With optB88-vdW//r2SCAN+rVV10, we obtain for the reaction O-[C4H12NSi]* + MoOF4 → O-MoOF3* + [C4H12NSi]F at a full inhibitor layer of bis(dimethylamino)dimethylsilane (bound by SiMe2(NMe2)2 + H* → SiC4H12N* + C2H7N; 2.1 per nm²), less one molecule per cell, on amorphous SiO2 with 4.1 OH/nm² (cell footprint 1.45 nm²) (remark: not checked against measurements; one patch of a glass that a learned potential made; the reference layer relaxed to a lower form; the slab has a lower form) a ΔE_r for forming the adsorbed products from the non-interacting reactants of -0.99 eV and an E(separated products) − E(separated reactants) of 0.03 eV.